Computed values

With r2SCAN+SOC, we obtain for Zr$_{3}$Al in Pmm2, orthorhombic a density of states within about 0.2 eV of the Fermi level of 0.956 states/eV per atom and a mean Fermi velocity of 2.492 10⁵ m/s. Calculations on B$_{2}$Ga$_{2}$Al$_{3}$As$_{7}$ in R3m, rhombohedral with r2SCAN yield an energy of formation of -0.25 eV per atom. With PBEsol, we obtain for Ca$_{5}$SrO$_{6}$ in C2/m, monoclinic (remark: doubtful) a mean electron mass of 0.54 electron masses. With r2SCAN, we obtain for CuCa$_{2}$SrBa in P4/mmm, tetragonal a density of states within about 0.2 eV of the Fermi level of 0.960 states/eV per atom, a Drude plasma energy (mean over directions) of 2.656 eV, a Drude plasma energy (in the basal plane) of 2.674 eV, a Drude plasma energy (along c) of 2.619 eV, a resistivity times mean free path, ρλ (mean over directions) of 28.60 10⁻¹⁶ Ω m² and a resistivity times mean free path, ρλ (in the basal plane) of 29.13 10⁻¹⁶ Ω m². With PBEsol, we obtain for AlInZnSe$_{3}$S in P1, triclinic a mean electron mass of 0.17 electron masses. Calculations on KIrS2 in P-3m1 with PET-MAD-S 1.6 (machine-learned potential) yield an elastic constant C44 of 27.43 GPa, a Poisson's ratio (Hill average) of 0.286, a longitudinal speed of sound in a polycrystal of 4.359 km/s, a transverse speed of sound in a polycrystal of 2.388 km/s and an elastic Debye temperature of 290.6 K. With PBEsol, we obtain for CuNiMg$_{2}$ in P4/mmm, tetragonal an elastic constant C13 of 78.43 GPa, an elastic constant C33 of 99.36 GPa, an elastic constant C44 of 73.68 GPa, a Drude plasma energy (mean over directions) of 6.859 eV, a Drude plasma energy (in the basal plane) of 6.817 eV and a Drude plasma energy (along c) of 6.940 eV. Calculations on TlCu3O2 in P2 with r2SCAN yield a lattice constant a of 4.394 Å, a lattice constant b of 4.331 Å, a lattice constant c of 10.32 Å, a density of 7.342 g/cm³, a mean distance to the nearest neighbour of 1.947 Å and a β of the conventional cell of 100.6 °. Calculations on ordered Hf$_{1.5}$Ti$_{0.5}$Rh in P4mm, tetragonal ((001)-plane biaxial strain: -1.5%) with r2SCAN yield a density of states within about 0.2 eV of the Fermi level of 0.590 states/eV per atom, an energy relative to the unstrained cell of 5.094 meV/atom and a mean in-plane stress, positive in tension of -3.161 GPa. Calculations on ordered Rb$_{0.5}$K$_{0.5}$TlBr$_{2}$ in P2/m, monoclinic with r2SCAN+SOC (remark: doubtful) yield a hole mass (harmonic mean over directions) of 1.188 m_e. Calculations on InGa3P3Sb in Pm (+2.25% shear strain between [010] and [100]) with MACE-MPA-0 (machine-learned potential) yield a lowest optical phonon at the zone centre (negative if imaginary) of 49.86 cm⁻¹. With PET-OMAD-S (machine-learned potential), we obtain for ordered YIn$_{0.5}$Ga$_{0.5}$ in Amm2, orthorhombic a shear modulus (Hill average) of 32.86 GPa, a Young's modulus (Hill average) of 83.92 GPa, a Poisson's ratio (Hill average) of 0.277, a longitudinal speed of sound in a polycrystal of 4.217 km/s, a transverse speed of sound in a polycrystal of 2.342 km/s and an elastic Debye temperature of 265.2 K. Calculations on CrAg3S4 in P-43m (on the lattice of CrAg3Se4) with PBEsol+DMFT yield a largest lasting moment of a d shell in the paramagnet of 1.470 μB, a largest instantaneous moment of a d shell of 2.272 μB and a mass enhancement of the quasiparticles of 2.165. Calculations on SrOs2O6 in P-31m with PBEsol yield a volume of 13.7 Å³ per atom. With r2SCAN, we obtain for 2H-SiC in P6$_{3}$mc, hexagonal (+1.2% [11-20]/[1-100] shear strain) a lowest optical phonon at the zone centre (negative if imaginary) of 270.5 cm⁻¹. With PBEsol, we obtain for ordered PbSi$_{0.5}$Ge$_{1.5}$ in Cm, monoclinic (P = 4 GPa) a lowest optical phonon at the zone centre (negative if imaginary) of 30.08 cm⁻¹.